We ran LDA on r²SCAN+rVV10 geometries on (0001)-oriented wurtzite-type GaN between Hf(0001) electrodes at zero bias (8 cation planes thick, hcp Hf strained to fit the film, single domain) (remark: the same calculation in r2SCAN+rVV10 missed its lab check; an interface reacted; includes any change in the interface's bonding) and found that its electron barrier change ΔΦn upon polarization switching (away from the electrode minus toward it) is -1.13 eV.
We ran optB88-vdW//rev-vdW-DF2 on CHCN adsorbed on Co(0001) (remark: the same calculation in rev-vdW-DF2 missed its lab check) and found that its E_form (ref. CH4(g), NH3(g), H2(g)) is 3.32 eV.
When a Hf atom (bonded to 6 O at 1.95 to 2.18 Å; 0.2 Å into the amorphous Hf0.5Zr0.5O2 from the interface) in a stack of a-Hf0.5Zr0.5O2-coated a-SiO2 is calculated with PBEsol ΔSCF on HSE06 geometries (remark: atoms' shifts narrowly missed their lab check; one small model of the interface; the frozen core made Hf's shifts 21% too large in test molecules), the Hf 4f BE shift (reference: mean peak position inside the amorphous Hf0.5Zr0.5O2 film) is -0.09 eV, the initial-state component of the hafnium 4f chemical shift from the mean peak position inside the amorphous Hf0.5Zr0.5O2 is -0.41 eV and the Hf 4f final-state shift vs. the mean BE inside the a-Hf0.5Zr0.5O2 layer is 0.32 eV.
When the vapor-phase conversion of Rh(CH2CHCH2)(CO) into Rh(CH2CHCH2)(SiH3)2(CO) via Si2H6 oxidative addition is calculated with ωB97M-V//ωB97X-D3(BJ) (remark: this method missed its lab check on transition metals' reaction enthalpies; the bond is only partly broken in the product), the ΔHr(T = 298 K) is -178.1 kJ/mol, the Gibbs free energy change for the reaction at 100 °C and 1 bar is -114.4 kJ/mol, the Gibbs free energy change for the reaction at 200 °C and 1 bar is -96.9 kJ/mol, the Gibbs free energy change for the reaction at 300 °C and 1 bar is -79.6 kJ/mol and the Gibbs free energy change for the reaction at 400 °C and 1 bar is -62.3 kJ/mol.
We ran ωB97X-D3(BJ) on the transition state of the gas-phase ligand exchange WO2Cl2 + SiH3N(CH3)2 → WO2(N(CH3)2)Cl + SiH3Cl (singlet path) and found that its unsigned imaginary frequency νi is 78 cm-1 and its sum of Hirshfeld charges on the atoms of the first reactant is -0.10 e.
We ran r2SCAN on monoclinic (P21/c) ZrO2 with Sr on 3.12% of the cation sites and compensating vacancies on 1.56% of the O sites (clamped to the polar phase's (111) plane at +2% biaxial strain, in its own lowest orientation, one quasi-random Zr31SrO63 cell) (remark: not checked against measurements) and found that its relative energy (polar Pca2_1 film = 0) is -8.8 meV per formula unit.
When the reaction butanal → butanal* (bound by its C and its O) on hydroxylated monoclinic ZrO2 (-111) surface with a bridging OH density of 4.5 nm⁻² (1.33 nm² cell) is calculated with ωB97M-V//r²SCAN+rVV10 (remark: r2SCAN+rVV10 missed its lab check on barriers; includes a rearrangement of the surface), the ETS − EIS, with the adsorbed state as initial state (IS) is 0.17 eV.
When one Kr atom in non-crystalline SiC hydrogenated to 42 at.% H (cell formula Si40C44H60) (at one cell's bottleneck, centred 1.53 Å from the nearest atom of the undisturbed glass, closest contact Kr to H 2.46 Å) is calculated with r²SCAN on r²SCAN+rVV10 geometries (remark: not checked against measurements; the glass is a bond-switching model), the energy barrier for permeation from the gas phase to the highest saddle point on the most favourable path through the glass is 1.95 eV and the diffusion barrier (highest point on the lowest-barrier path through the glass, relative to the lowest-energy site) is 1.74 eV.
We ran LDA on (Gd, Ta) co-doped monoclinic Hf0.5Zr0.5O2 (P21/c) with 6.25% Gd and 6.25% Ta on the cation sites (stress-free, one quasi-random Hf14Zr14Gd2Ta2O64 cell) (remark: not checked against measurements) and found that its minimum pseudocubic lattice parameter is 5.080 Å, its intermediate pseudocubic lattice constant is 5.175 Å and its long-axis lattice parameter of the pseudocubic cell is 5.235 Å.
We ran r2SCAN on interstitial H in amorphous In-Ga-Zn-O with an In:Ga:Zn atomic ratio of 1:1:2 (162-atom sample no. 2) (remark: a learned potential made the glass; not checked against measurements; the RPA puts such levels lower in energy) and found that its charge transition level ε(+1/-1) below the CBM using the lowest-energy site of each charge state (-1 state restricted to the hydride) is -0.72 eV and its EC − ε(+1/-1) with each charge state at its lowest-energy site is -0.30 eV.
We ran scalar-relativistic r²SCAN on an isolated neutral He–Br atom pair (lowest electronic state found, relative to the separate atoms) (remark: not checked against measurements) and found that its interaction potential at an internuclear distance of 0.3 Å is 595.2 eV, its interaction potential at an internuclear distance of 0.35 Å is 421.1 eV, its interaction potential at an internuclear distance of 0.4 Å is 310.1 eV, its interaction potential at an internuclear distance of 0.45 Å is 233.6 eV, its interaction potential at an internuclear distance of 0.5 Å is 177.7 eV and its interaction potential at an internuclear distance of 0.6 Å is 104.0 eV.
When a surface Hf atom (bonded to 6 O, and to F of the adsorbate; 0.9 Å below the adsorbate-free surface's top heavy atom; one of 3 alike) beside reacted F2 (split into 2 × F (on Hf)) on bare (-111) surface of monoclinic HfO2 (coverage 0.76 per nm²) is calculated with r²SCAN ΔSCF on r²SCAN+rVV10 geometries (remark: its lab check passed, but had no case like this; other products may be lower; less sure for a transition metal in a compound), the EB(Hf 4f7/2) − EB(substrate Hf 4f7/2) is -0.01 eV, the initial-state contribution to the Hf 4f7/2 core-level shift relative to the substrate peak is -0.20 eV and the Hf 4f7/2 XPS shift due to final-state effects, measured from the substrate's own peak is 0.19 eV.
We ran HSE06 on r²SCAN geometries on an O atom (bonded to 2 In, 1 Ga and 1 Zn; 3.55 Å from the defect) at an O vacancy holding one H (charge +1; as H on metal; the missing O was bonded to 3 In; nearest metals In at 2.1 Å, In at 2.1 Å, In at 2.1 Å, Ga at 3.5 Å and In at 3.8 Å) in amorphous In-Ga-Zn oxide (In:Ga:Zn = 3:1:1) (remark: such values missed their lab check; a learned potential made the glass) and found that its ¹⁷O C_Q is 2.86 MHz.
When a W atom (in F5W; bonded to 5 F, and to Si of the surface) of reacted WF6 (split into F5W (on Si) and F (on Si)) on bare, unpassivated NiSi(010) (space group No. 62, Pnma setting, b shortest) (coverage 0.89 per nm²) is calculated with RPBE ΔSCF on r²SCAN+rVV10 geometries (remark: not checked against measurements; the thin slab distorts; the surface is metastable, as it has a lower form; other products may be lower; less sure for a transition metal in a compound), the work-function-corrected W 4f7/2 binding energy shift vs. W with 6 bonded F neighbours in WF6 vapour (Φ of the adsorbate-free surface added) is -6.97 eV.
When a Cl atom (in Cl2Ti; bonded to Ti) of the adsorbed product of the step TiCl3* → TiCl2* + Cl* (earlier: TiCl4 dissociates at its bond to Cl) on pristine iridium (111) substrate (coverage 0.98 per nm²) is calculated with r²SCAN ΔSCF on r²SCAN+rVV10 geometries (remark: its lab check passed, but had no case like this; the product may have lower forms), the binding energy Eb of the chlorine 2p3/2 level with respect to the Fermi energy after calibration to one experimental line is 198.01 eV.
We ran a collision-limit estimate on ωB97M-V//PBE0-D3(BJ) on the gas-phase reaction VCl3Br → VCl3 + Br (remark: not checked against measurements; unsure, as CCSD(T) disagrees) and found that its upper-bound log10 k(p→∞) at 200 °C, with k in s⁻¹ is -5.6, its upper-bound log10 k(p→∞) at 300 °C, with k in s⁻¹ is -1.7 and its upper-bound log10 k(p→∞) at 400 °C, with k in s⁻¹ is 1.0.
We ran PBEsol ΔSCF on r²SCAN+rVV10 geometries on a C atom (bonded to 2 H and 2 C; C-C 1.51 to 1.52 Å) of intact adsorbed BuNH2 on pristine molybdenum (110) substrate (coverage 0.89 per nm²) (remark: its lab check passed, but had no case like this) and found that its binding energy Eb of the carbon 1s level with respect to the Fermi energy after calibration to one experimental line is 284.96 eV.
We ran PBEsol (partly with r²SCAN force constants) + T-matrix and Boltzmann transport on a zinc-on-boron substitution in cubic boron arsenide (q = -1, n_def = 1 × 10²⁰ cm⁻³, no scattering by free carriers) (remark: the same calculation in r2SCAN missed its lab check on dopants that give free carriers) and found that its κph at 300 K for a 20 nm phonon-boundary scattering length is 18.1 W m-1 K-1, its κph at 300 K for a 100 nm phonon-boundary scattering length is 47.8 W m-1 K-1 and its κph at 300 K for a 1000 nm phonon-boundary scattering length is 93.2 W m-1 K-1.
We ran PBE0-D3(BJ)//ωB97X-D3(BJ) on the gas-phase dissociative ionization e⁻ + AlCl3(PMe3) → AlCl2(PMe3)⁺ + Cl + 2 e⁻ (remark: not checked against measurements) and found that its thermochemical reaction threshold ΔE(0 K) is 10.85 eV.
We ran r²SCAN+rVV10 on one Ar atom in amorphous phase of Al2O3 (at one cell's lowest site, centred 2.37 Å from the nearest atom of the undisturbed glass, closest contact Ar to Al 2.71 Å) (remark: not checked against measurements; a learned potential made the glass) and found that its dissolution energy (referenced to the free gas, negative if favorable) is 0.76 eV and its ZPE correction to E_sol is 0.03 eV.
We ran r2SCAN on an O vacancy with 2 N in place of 2 O beside it near the interface of amorphous Al2O3 on amorphous InGaZnO4 (0.2 Å into the amorphous InGaZnO4 from interface 1) (remark: one site in one model; one charge is only metastable; the defect moves or rebonds away from this site; includes a wider rearrangement of the stack; the same calculation in HSE06 missed its lab check) and found that its defect level (+3/+2) above EV of a-InGaZnO4 is 1.66 eV and its defect level (+2/+1) above EV of a-InGaZnO4 is 1.69 eV.
When the cleavage of the Si–N bond by HF in water for the Si(NH2)3-NHCH3 cluster model of SiCN (3 further explicit waters, etchant at 1 mol/L, associative path) is calculated with ωB97M-V/C-PCM//B3LYP-D4 (remark: this method missed its lab check; ωB97M-V's Si-N barriers are far below those from measured etch rates), the activation free energy at 25 °C (largest rise from the reactants or any earlier minimum) is 20.9 kJ/mol and the log₁₀(k_TST/s⁻¹) per bond (25 °C, [etchant] = 1 M) is 9.1.
When CoCp2 adsorbed on bare RuAl(110) (coverage 1.00 per nm², reacted: split into CoC10H8 (on Ru) and 2 × H (on Ru), 2 C-H bonds opened) is calculated with rev-vdW-DF2 (remark: the same calculation in r2SCAN+rVV10 missed its lab check; other products may be lower), the E_ads for reactive adsorption from the gas phase (negative if exothermic) is -3.27 eV.
When the aqueous cleavage of the Si-Si bond of Si(OH)3-SiH3 (a cluster model of silicon) by OH⁻ (2 further explicit waters, etchant at 1 mol/L, associative path) is calculated with ωB97M-V/SMD//B3LYP-D4 (remark: this method missed its lab check), the relative Gibbs energy of the post-reaction complex (25 °C, separated reactants as zero) is -127.6 kJ/mol.